Computed values

[HSE06] ordered MoS1.5Se0.5, two-dimensional structure, biaxially strained in plane by +2%: calculated band gap Eg = 1.72 eV
[r2SCAN] Bi3 Ga1 O6 (space group R3): calculated band gap Eg = 2.53 eV
[HSE06@PBE] Hf2 N2 O1 (space group Cmc2_1): calculated band gap Eg = 4.50 eV
[HSE06] Sr2PbHf3O9 (space group P4/mmm), at 4 GPa: calculated band gap Eg = 4.37 eV